Computed values

## Mg3Sn2O7 [Cmc21], holes
HSE06 with spin–orbit coupling results
remark: The holes are so heavy that they may hop rather than move in bands, which the calculation assumes
Seebeck coefficient S at T = 300 K and doping concentration 1e+18 cm⁻³: 798 uV/K
Seebeck coefficient S at T = 300 K and doping concentration 1e+19 cm⁻³: 600 uV/K
Seebeck coefficient S at T = 300 K and doping concentration 1e+20 cm⁻³: 402 uV/K
Seebeck coefficient S at T = 300 K and doping concentration 1e+21 cm⁻³: 205 uV/K